Simulation summary

With r²SCAN+D4, we obtain for monoclinic C5H8O3 (C2/c) (remark: doubtful: it includes the strain energy of another functional's geometry) an enthalpy of formation of -0.5 eV/atom.
With PET-OMAD-S (machine-learned potential), we obtain for tetragonal TlRb2Cl5 (I4mm) an enthalpy of formation of -1.4 eV/atom.